* C6H4MoN6O8Zn2 (space group I-42m): r2SCAN+rVV10 (remark: without LO-TO splitting) highest Γ-point phonon frequency 3245 cm^-1
* BiCrTeO6 (space group P-31c): r2SCAN+U (remark: without LO-TO splitting) highest Γ-point phonon frequency 712 cm^-1
* Gd2Ru2O7 (space group Fd-3m): r²SCAN (remark: without LO-TO splitting) highest Γ-point phonon frequency 677 cm^-1
* Cs2KTbCl6 (space group Fm-3m): r2SCAN+rVV10 (remark: has imaginary modes; without LO-TO splitting) highest Γ-point phonon frequency 299 cm^-1
* BaCoRuO6 (space group P312): r2SCAN+U (remark: without LO-TO splitting) highest Γ-point phonon frequency 725 cm^-1
* CsFeP2O7 (space group P2_1/c): r2SCAN+U (remark: without LO-TO splitting) highest Γ-point phonon frequency 1235 cm^-1
* HgMnS2 (space group R-3m): r²SCAN (remark: has imaginary modes; without LO-TO splitting) highest Γ-point phonon frequency 377 cm^-1
* La2MnSnO6 (space group R-3): r2SCAN+U (remark: has imaginary modes; without LO-TO splitting) highest Γ-point phonon frequency 646 cm^-1
* 6H-RbMgCl3 (space group P63/mmc): r2SCAN+rVV10 (remark: without LO-TO splitting) highest Γ-point phonon frequency 365 cm^-1
* Pb6LaO7Br (space group Cmcm): r2SCAN+rVV10 (remark: without LO-TO splitting) highest Γ-point phonon frequency 551 cm^-1
* Ca2MnRhO6 (space group P2_1/m): r2SCAN+U (remark: without LO-TO splitting) highest Γ-point phonon frequency 638 cm^-1
* Rb4In2S5 (space group P-1): r2SCAN+rVV10 (remark: without LO-TO splitting) highest Γ-point phonon frequency 356 cm^-1
* CaAuSb (space group P63/mmc): r²SCAN (remark: has imaginary modes; without LO-TO splitting) highest Γ-point phonon frequency 207 cm^-1
* Cs2Pd3Te4 (space group Fmmm): r2SCAN+rVV10 (remark: without LO-TO splitting) highest Γ-point phonon frequency 213 cm^-1
* Pb3Zr2TiO9 (space group Cm): r²SCAN (remark: without LO-TO splitting) highest Γ-point phonon frequency 770 cm^-1
* scheelite-type NaTcO4: r²SCAN (remark: without LO-TO splitting) highest Γ-point phonon frequency 941 cm^-1
* LaFeGe2O7 (space group P2_1/c): r2SCAN+U (remark: without LO-TO splitting) highest Γ-point phonon frequency 873 cm^-1
* BiHfTaO6 (space group P-31c): r²SCAN (remark: without LO-TO splitting) highest Γ-point phonon frequency 730 cm^-1
* Li2TaO3 (space group C2/m): r²SCAN (remark: without LO-TO splitting) highest Γ-point phonon frequency 692 cm^-1
* beta-AuSe: r2SCAN+rVV10 (remark: without LO-TO splitting) highest Γ-point phonon frequency 227 cm^-1
* BaSn2F6 (space group C2/c): r²SCAN (remark: without LO-TO splitting) highest Γ-point phonon frequency 456 cm^-1
* V4SiTe4S4 (space group F-43m): r²SCAN (remark: without LO-TO splitting) highest Γ-point phonon frequency 412 cm^-1
* AuTiF6 (space group P-1): r2SCAN+U+rVV10 (remark: without LO-TO splitting) highest Γ-point phonon frequency 630 cm^-1
* Ga5P3Se3 (space group Pmm2): r²SCAN (remark: without LO-TO splitting) highest Γ-point phonon frequency 387 cm^-1
* LaNb3O9 (space group C2/m): r²SCAN (remark: has imaginary modes; without LO-TO splitting) highest Γ-point phonon frequency 948 cm^-1
* Dy2(SO3)2(SO4)·2H2O (space group C2/c): r²SCAN (remark: without LO-TO splitting) highest Γ-point phonon frequency 3657 cm^-1
* CaInNbO5 (space group C2/c): r²SCAN (remark: has imaginary modes; without LO-TO splitting) highest Γ-point phonon frequency 857 cm^-1
* Sb2AsSe2 (space group C2/m): r2SCAN+rVV10 (remark: without LO-TO splitting) highest Γ-point phonon frequency 251 cm^-1
* SbAsP2 (space group Cm): r2SCAN+rVV10 (remark: without LO-TO splitting) highest Γ-point phonon frequency 436 cm^-1
* CrFeP (space group Pnma): r²SCAN (remark: without LO-TO splitting) highest Γ-point phonon frequency 459 cm^-1
* MgV4S8 (space group F-43m): r²SCAN (remark: without LO-TO splitting) highest Γ-point phonon frequency 414 cm^-1
* CuSeF (space group C2/m): r2SCAN+rVV10 (remark: without LO-TO splitting) highest Γ-point phonon frequency 318 cm^-1